Zr adatom on free-standing O-doped 1H-MoTe2 monolayer (one upper-face Te replaced by O) | RPBE on r2SCAN+rVV10 geometries (remark: the same calculation in r2SCAN+rVV10 missed its lab check) | saddle-point energy for passing through, measured from the free-atom limit -1.60 eV | transition-state energy for passing through the sheet, relative to an adatom on the pristine sheet 0.17 eV
NiSi2 (space group Fm-3m, #225), P on Si's site near Si on Ni's site | PBEsol (remark: not checked against measurements; the real crystal may never be dilute in its defects) | formation-energy difference from P_Ni -0.05 eV
Be:HfO2 in the antipolar Pbca phase, 3.12 cation% Be, with compensating V_O on 1.56% of O sites, lattice-matched to the polar phase's (001) plane under -2% biaxial strain, own minimum-energy orientation, cation disorder from a single Hf31BeO63 SQS | r2SCAN+rVV10 | effective coordination number (ECN) of Be 3.0 | mean bond distance of Be to its bonded neighbours 1.582 Å | effective coordination number (ECN) of Hf 6.7 | mean bond distance of Hf to its bonded neighbours 2.130 Å | effective coordination number (ECN) of O 3.3 | mean bond distance of O to its bonded neighbours 2.105 Å
GaEt3 adsorbed on Ge(100)-(2×1), with one Cl on each dimer atom, coverage 0.78 per nm², intact | RPBE-D3//r2SCAN+rVV10 (remark: not checked against measurements; at best metastable, as a reacted form is lower in r2SCAN+rVV10) | E_slab+ads − E_slab − E_ads,free -0.43 eV